the reaction AlH(Me-amd)* → AlH* + Me-amd* on Al-terminated θ-CuAl2(001), Me-amd: N,N'-dimethylacetamidinate by rev-vdW-DF2 => Al-N bond length in the transition state (breaking bond) 2.80 Å, absolute value of the transition-state imaginary frequency, frozen slab 61 cm⁻¹, net adsorbate charge at the transition state from Bader analysis -0.90 e, ZPE difference between transition state and initial state -0.01 eV